Compound; System; Method; Remark; Segregation energy E_seg relative to the centre of the film (negative if favourable) [eV per La]
slab model of the antipolar orthorhombic Pbca ZrO2 (001) surface (free-standing, 6 cation layers); orientation given for a 10.1 × 5.3 × 5.1 Å bulk cell, uncapped, lanthanum doping in the second cation plane, 2 La in place of Zr with 1 oxygen vacancy per 53 Å² cell; LDA on r2SCAN+rVV10 geometries; "the same calculation in r2SCAN+rVV10 missed its lab check; the doped film is only metastable with the dopants in the middle"; -0.639
free-standing fluorite (Fm-3m) CeO2(111) slab with 6 cation layers; (1×2) surface supercell, unpassivated, 2 La_Ce + 1 V_O per 102 Å², dopants in the top cation layer; one-shot HSE06 on r2SCAN+rVV10 orbitals and geometries; the same calculation in r2SCAN+rVV10 missed its lab check; -0.668
slab model of the tetragonal Hf0.5Zr0.5O2 (101) surface (P42/nmc, free-standing, 6 cation layers); indexed on a 3.6 × 3.6 × 5.2 Å cell, Hf and Zr in alternate planes, 1×2 cell, bare, doped with 2 La for Hf and 1 O vacancy per 90 Å² cell, dopants in the outermost cation layer at the face with the lower vacuum level before doping; LDA on r2SCAN+rVV10 geometries; "the same calculation in r2SCAN+rVV10 missed its lab check; the doped film is only metastable with the dopants in the middle"; -1.686
substrate-free HfO2 film with a thickness of 6 cation layers, cut parallel to the (010) plane of the polar Pca21 crystal; polar axis c, 2×1 cell, bare, doped with 1 La for Hf and 1 interstitial H per 53 Å² cell, dopants in the second cation layer at the face with the higher vacuum level before doping; r2SCAN on r2SCAN+rVV10 geometries; the same calculation in r2SCAN+rVV10 missed its lab check; -0.620